First-principles data

GaAlBAs₃ (Imm2) by DFT-PBEsol (remark: doubtful) -> average ε_∞ 12.22, n_avg (long-wavelength limit, mean over directions) 3.496
SnGeSi6 (Pm), +0.75% shear strain between [100] and [001] by DFT-r2SCAN (remark: without LO-TO splitting) -> ω_max(Γ) 499 cm⁻¹
SiTe (silicon monotelluride) (Cmc2₁), (010) biaxial strain, ε = -2% by r²SCAN+D3(BJ) -> strain energy E_s 7.560 meV per atom, mean in-plane stress (negative in compression) -2.173 GPa
Hf₂MoNi (P4/mmm) by MACE-MPA-0 (machine-learned potential) -> E_f -0.29 eV/atom
ordered Hg₀.₃₇₅Zn₀.₆₂₅S₀.₈₇₅Se₀.₁₂₅ (P3m1) by DFT-r2SCAN -> lowest optical-branch frequency at the BZ center (negative for an imaginary mode) 16.39 cm⁻¹, lattice thermal conductivity perpendicular to the c axis at 300 K 1.615 W m⁻¹ K⁻¹, c-axis phonon thermal conductivity κ_ph at T = 300 K 0.456 W m⁻¹ K⁻¹, average lattice thermal conductivity of the isotopically pure crystal at 300 K 1.255 W m⁻¹ K⁻¹
Ti₂TaMo₃ (P2/m) by EAM (force field) -> volume 16.6 Å^3/atom
Nb2WTaC4 (Cm) by SOGGA11 -> volume 11.3 Å^3/atom
CuAlS2 (P63/mmc), -1.2% uniaxial strain along [11-20] by GAM -> calculated band-gap energy 1.81 eV [measured: unstrained CuAlS2 (chalcopyrite): band gap 3.5 eV (approximate)]
Hf₄GaPbAs₆ (I4̄2m) by DFT (LDA) -> volume 18.8 Å^3/atom
In₅Sn (Cmmm) by DFT-HSE06 -> volume 26.8 Å^3/atom
Ca₂PdAu (Fm3̄m), (110) biaxial strain, ε = -0.5% by SOGGA -> N(E) within ~0.2 eV of E_F 0.464 states/eV per atom, avg. Fermi velocity v_F 6.922 10⁵ m/s, strain energy E_s 0.395 meV per atom, mean in-plane stress (negative in compression) -0.526 GPa
In₄AlN₄As (Imm2) by SevenNet-l3i5 (machine-learned potential) -> shear modulus (VRH average) 38.19 GPa, Young's modulus (Voigt–Reuss–Hill average) 102.3 GPa, ν_H 0.340, Vickers hardness (empirical model) 5.767 GPa, longitudinal sound speed in the polycrystalline material 5.112 km/s, polycrystalline shear wave velocity 2.519 km/s
Ga4AsPSb2 (I-4), +1% uniaxial strain along [100] by DFT-HSE06 -> lowest optical-branch frequency at the BZ center (negative for an imaginary mode) 72.10 cm⁻¹
Gd3KNa2S6 (C2/m) by DFT-HSE06 -> E_f -2.01 eV/atom
ordered AlP₀.₅As₀.₅ (R3̄m), +2.4% (0001) biaxial strain, out-of-plane dimension fixed by r²SCAN-L -> calculated band-gap energy 0.00 eV
LaY₂Si₆ (R3̄m) by DFT-HSE06 -> calculated band-gap energy 0.00 eV
ordered Zn₀.₂₅Cd₀.₅Hg₀.₂₅S (P4̄2m) by DFT-PBEsol -> E_f -0.57 eV/atom
TlInPbBr₂I₂ (Cm) by DFT-PBEsol -> ε(0) 21.7
InAl₂NP₂ (Imm2), pressurized to 8 GPa by DFT-HSE06 -> calculated direct gap E_g,dir 2.058 eV
GeAs₂Te₄ (R3̄m) by optB88-vdW (remark: without LO-TO splitting) -> ω_max(Γ) 186 cm⁻¹
Na₃ZnF₆ (R3) by BEEF-vdW -> volume 13.9 Å^3/atom
InGa₂N₃ (I4̄m2) by DFT-HSE06 -> calculated band-gap energy 1.85 eV
Zr₂RuIn (P4/mmm), pressurized to 16 GPa by vdW-DF2 (remark: without LO-TO splitting) -> ω_max(Γ) 219 cm⁻¹
Na2ZrF6 (P-62m) by TASK (remark: doubtful) -> m_h* (harmonic average over directions) 5.307 m₀